DFT results

Compound & Symmetry & Case & Functional & Surface energy [J/m²] \\
\hline
Ti$_{2}$Mo$_{3}$ & R-3m & (11-20)-oriented surface, d$_{slab}$ = 8.8 Å & r2SCAN+SOC & 2.5 \\